DFT results

formula & symmetry & system & theory & remark & result \\
\hline
Na$_2$CdSiSe$_4$ & I$\bar{4}$2m & - & HSE06+BSE & - & index of refraction n at a wavelength of 589 nm accounting for electron-hole attraction 2.764 \\
Au12Ag3Cu & P4/mmm & neutral Au vacancy (site 3 of 5), 32-atom cell & DFT-r2SCAN & - & mean outward relaxation of the nearest neighbours around the defect -0.033 Å; displacement d$_{max}$ of the most displaced host atom 0.056 Å \\
PdCuIn$_4$ & P4/mmm & - & HSE12s & - & mean atomic volume 21.6 Å^3/atom \\
ScNi4As2 & P42/mnm & Y substituting for Sc, 1 in 4 & OFR2 & - & density of states N(E) averaged over approximately E$_F$ ± 0.4 eV 0.744 states/eV per atom \\
Ir$_8$Cu & I4/mmm & (100) face, 4.0 Å thick & PET-MAD-S 1.6 (machine-learned potential) & - & surface energy σ 2.88 J m-2 \\
rocksalt niobium monocarbide & - & N at the C position, N doping level: 6.25% & rev-vdW-DF2 & - & density of states N(E) averaged over approximately E$_F$ ± 0.4 eV 0.352 states/eV per atom \\
Mg$_4$IrZn & I4/mcm & Cu at the Ir position, sublattice concentration 1/8 & DFT-PBEsol & - & substitution energy 1.05 eV \\
Ag$_6$InAl & R$\bar{3}$ & - & HISS & - & density of states N(E) averaged over approximately E$_F$ ± 0.4 eV 0.228 states/eV per atom \\
Sr$_2$Ca$_3$Zn$_2$ & P$\bar{1}$ & neutral Sr-on-Ca antisite (3-fold site), 35-atom host supercell & DFT-PBEsol & - & density of states N(E) averaged over approximately E$_F$ ± 0.4 eV 1.200 states/eV per atom \\
In$_4$Ga$_3$AlP$_8$ & Pm & neutral P vacancy defect (site 4 of 8), 32 atoms per supercell, pure elements as reference & DFT-r2SCAN & - & E$_{form}$ 2.82 eV \\
Zn$_3$S$_2$Se & P3m1 & neutral native Se interstitial, 24-atom host supercell & HSE06@PBE & - & calculated largest spacing between adjacent energy levels near the Fermi level 2.058 eV; calculated highest occupied to lowest unoccupied eigenvalue gap 2.058 eV \\
SrRu2Ge2 & Fddd & - & DFT-HSE06 & - & calculated band gap E$_g$ 0.00 eV \\
NbW$_2$Ge$_2$Si$_4$ & I4mm & - & DFT-PBEsol & - & compression modulus 202 GPa \\
NbRu$_6$Al$_5$ & Immm & (001) face, 12.7 Å thick & DFT-r2SCAN & - & mean nearest-neighbour distance 2.579 Å; z$_{max}$ − z$_{min}$ of the slab's atomic positions 10.63 Å; shortest nearest-neighbor distance 2.557 Å \\
chalcopyrite cadmium silicon arsenide & I$\bar{4}$2d & Sb at the Cd position, sublattice concentration 1/8 & DFT-PBEsol & - & substitution energy 2.07 eV \\
Al$_4$AsSb$_3$ & I$\bar{4}$2m & neutral As-on-Al antisite (site 2 of 2), 32-atom host supercell & DD-r²SCANH & - & calculated largest spacing between adjacent energy levels near the Fermi level 0.628 eV; calculated highest occupied to lowest unoccupied eigenvalue gap 0.628 eV \\
Ta$_6$Te$_3$S & Amm2 & - & r²SCAN+D3(BJ) & - & calculated density 11.62 g cm⁻³; mean nearest-neighbour distance 2.747 Å; length of lattice vector a 4.823 Å; b-axis lattice constant 4.825 Å; c 18.42 Å; avg. distance from Te to its 5 NNs 2.921 Å \\
NbWSiC$_3$ & P3m1 & neutral Si-on-W antisite, 24 atoms per supercell, pure elements as reference & MACE-MPA-0 (machine-learned potential) & - & E$_{form}$ -0.45 eV \\
wurtzite magnesium telluride & - & Re at the Mg position, sublattice concentration 1/24 & SCAN+rVV10 & - & net magnetic moment of the simulation cell (spin only) 5.004 μB; largest single-site spin moment (m$_{max}$) 3.568 μB \\
Hf$_2$CN & P4/nmm & (100) face, 4.8 Å thick & DFT-r2SCAN & - & E$_{vac}$ − E$_F$ 3.43 eV \\
Hf$_6$TiMnPd$_4$ & I4mm & - & SevenNet-0 (machine-learned potential) & not the ground state & highest Gamma-point phonon wavenumber of the calculated cell 211.5 cm^-1; energy of mixing ΔE$_{mix}$ (reference states: Hf$_3$TiPd$_2$ and Hf$_3$MnPd$_2$, both in space group P4mm) 2.229 meV/atom \\
CoAlGe & P4/nmm & Sn at the Ge position, sublattice concentration 1/8 & r²SCAN+rVV10 & - & density of states N(E) averaged over approximately E$_F$ ± 0.4 eV 0.359 states/eV per atom; electron spin polarization in an energy window around E$_F$ 17.38 %; net magnetic moment of the simulation cell (spin only) 4.592 μB; largest single-site spin moment (m$_{max}$) 0.685 μB \\
Pb$_2$Sn$_2$SeTe$_3$ & R$\bar{3}$m & (10$\bar{1}$0) face, 6.4 Å thick & DFT-HSE06 & - & calculated band gap E$_g$ 0.45 eV \\
WPt$_3$ & Pmmn & (100) face, 9.1 Å thick & MS-B86bl & doubtful: it includes the strain energy of another functional's geometry & surface energy σ 2.11 J m-2 \\